[HSE06-D3(BJ)//r2SCAN+rVV10] a-SiO2 with an OH site density of 4.1 sites/nm², reaction O-[C3H9Si]* + AlHMe2 → O-AlHMe* + [C3H9Si]Me (AlHMe2 = hydridodimethylaluminium) at a full inhibitor layer of (dimethylamino)trimethylsilane (bound by SiMe3(NMe2) + H* → SiC3H9* + C2H7N; 2.8 per nm²), less one molecule per cell,, 1.45 nm² periodic slab model (remark: not checked against measurements; one patch of a glass that a learned potential made; the slab has a lower form): ETS relative to the separated reactants = 0.72 eV, reaction barrier from the adsorbed state = 1.70 eV, reaction energy with the products still adsorbed, referenced to the separated reactants = -0.45 eV, overall reaction energy, separated reactants to separated products = -0.42 eV
[rev-vdW-DF2//r2SCAN+rVV10] bare amorphous Al2O3 substrate, reaction HfCl4 → HfCl3* + Cl* at a full inhibitor layer of aniline (bound by aniline → C6H6N* + H*; 2.7 per nm²), 1.11 nm² periodic slab model (remark: not checked against measurements; one patch of a glass that a learned potential made): ETS relative to the separated reactants = 0.88 eV, reaction barrier from the adsorbed state = 1.92 eV, increase in TS energy caused by the inhibitor, relative to the uninhibited surface, each at its best site = 3.15 eV
[optB88-vdW//r2SCAN+rVV10] bare Mo(110), reaction [C4H9S]* + Al(iBu)3 → iBu* + [C4H9S]Al(iBu)2 (Al(iBu)3 = triisobutylaluminium) at a full inhibitor layer of butanethiol (bound by BuSH → C4H9S* + ½ H2; 5.9 per nm²), less one molecule per cell,, 1.54 nm² cell (remark: not checked against measurements; a structure isn't fully relaxed; from a constrained structure, not a true saddle): ETS relative to the separated reactants = 3.54 eV, reaction barrier from the adsorbed state = 4.53 eV
[rev-vdW-DF2//r2SCAN+rVV10] bare (110) face of tungsten, reaction [C4H9S]* + Ta(NMe2)5 → NMe2* + [C4H9S]Ta(NMe2)4 (Ta(NMe2)5 = pentakis(dimethylamido)tantalum) at a full inhibitor layer of butanethiol (bound by BuSH → C4H9S* + ½ H2; 6.1 per nm²), less one molecule per cell,, 1.48 nm² periodic slab model (remark: not checked against measurements; an inhibitor lifts off the surface, over an unknown barrier; from a constrained structure, not a true saddle; the reference layer relaxed to a lower form): ETS relative to the separated reactants = 8.17 eV, reaction barrier from the adsorbed state = 8.75 eV
[optB88-vdW//r2SCAN+rVV10] bare (0001) face of ruthenium, reaction [C6H17N2Si]* + CoCp2 → C5H5* + [C6H17N2Si]Co(C5H5)* (CoCp2 = bis(cyclopentadienyl)cobalt) at a full inhibitor layer of bis(dimethylamino)dimethylsilane (bound by SiMe2(NMe2)2 → SiC6H17N2* + ½ H2; 1.9 per nm²), 1.57 nm² periodic slab model (remark: not checked against measurements; from a constrained structure, not a true saddle): ETS relative to the separated reactants = 1.91 eV, reaction barrier from the adsorbed state = 2.77 eV
[optB88-vdW//r2SCAN+rVV10] clean (100) surface of TiN, reaction [C2H5S]* + Ru(EtCp)2 → EtCp* + [C2H5S]Ru(EtCp) (Ru(EtCp)2 = bis(ethylcyclopentadienyl)ruthenium) at a full inhibitor layer of ethanethiol (bound by EtSH → C2H5S* + ½ H2; 5.0 per nm²), less one molecule per cell,, 1.78 nm² periodic slab model (remark: not checked against measurements; from a constrained structure, not a true saddle): ETS relative to the separated reactants = 1.12 eV, reaction barrier from the adsorbed state = 2.29 eV
[HSE06-D3(BJ)//r2SCAN+rVV10] hydroxylated monoclinic HfO2(-111), with 2.3 terminal OH and 2.3 bridging OH per nm², reaction O-H* + Hf(NMe2)4 → O-Hf(NMe2)3* + HNMe2 (Hf(NMe2)4 = tetrakis(dimethylamido)hafnium) at a full inhibitor layer of (dimethylamino)trimethylsilane (bound by SiMe3(NMe2) + H* → SiC3H9* + C2H7N; 3.1 per nm²), 1.31 nm² cell (remark: not checked against measurements; from a constrained structure, not a true saddle): ETS relative to the separated reactants = 3.77 eV, reaction barrier from the adsorbed state = 4.52 eV, increase in TS energy caused by the inhibitor, relative to the uninhibited surface, each at its best site = 6.66 eV
[HSE06-D3(BJ)//r2SCAN+rVV10] native oxide of molybdenum, modeled as amorphous MoO3 with 4.1 OH per nm², reaction Ru(EtCp)2 → C14H17Ru* + H* (by C-H scission; Ru(EtCp)2 = bis(ethylcyclopentadienyl)ruthenium) at a full inhibitor layer of (dimethylamino)trimethylsilane (bound by SiMe3(NMe2) + H* → SiC3H9* + C2H7N; 2.7 per nm²), less one molecule per cell,, 1.46 nm² periodic slab model (remark: not checked against measurements; a lower path may exist; a surface atom is drawn up, over an unknown barrier; from a constrained structure, not a true saddle; one patch of a glass that a learned potential made): ETS relative to the separated reactants = -0.01 eV, reaction barrier from the adsorbed state = 1.08 eV, increase in TS energy caused by the inhibitor, relative to the uninhibited surface, each at its best site = 0.00 eV
[optB88-vdW//r2SCAN+rVV10] bare (111) face of copper, reaction Hf(NMe2)4 → C8H23HfN4* + H* (by C-H scission; Hf(NMe2)4 = tetrakis(dimethylamido)hafnium) at a full inhibitor layer of isopropanol (bound by iPrOH → C3H7O* + ½ H2; 3.4 per nm²), 1.48 nm² periodic slab model (remark: not checked against measurements): ETS relative to the separated reactants = 0.46 eV, reaction barrier from the adsorbed state = 1.29 eV, reaction energy with the products still adsorbed, referenced to the separated reactants = 0.37 eV
[rev-vdW-DF2//r2SCAN+rVV10] wurtzite-type CoO(0001) surface with a bridging OH coverage of 5.7 nm⁻² (model of the native oxide of Co), reaction O-H* + Ru(tmm)(CO)3 → O-Ru(CO)3(tmm·H)* (Ru(tmm)(CO)3 = tricarbonyl(trimethylenemethane)ruthenium) at a full inhibitor layer of butylphosphonic acid (bound by BuPO3H2 → PC4H10O3* + H*; 2.8 per nm²), 1.40 nm² periodic slab model (remark: not checked against measurements; a higher saddle may lie on the way; a surface atom is drawn up, over an unknown barrier; an unconfirmed saddle; other bonds change too; the true top may be higher; this method nearly closes the oxide's gap): ETS relative to the separated reactants = 0.28 eV, reaction barrier from the adsorbed state = 0.80 eV, increase in TS energy caused by the inhibitor, relative to the uninhibited surface, each at its best site = -0.16 eV
[optB88-vdW//r2SCAN+rVV10] hydroxylated hexagonal La2O3(0001), with 10.0 OH per nm², reaction MoF6 → MoF5* + F*, 1.20 nm² cell (remark: r2SCAN+rVV10 missed its lab check on barriers; other bonds change too; the slab has a lower form; the surface has many forms, and lower ones may exist): ETS relative to the separated reactants = -2.54 eV